{"formula": "BaSrAg₄Ge₂Si₂", "sg": "Amm2", "xc": "MS1", "remark": "doubtful: it includes the strain energy of another functional's geometry", "mixing energy relative to SrAg₂GeSi and BaAg₂GeSi in the I4mm structure [meV atom⁻¹]": 3.231}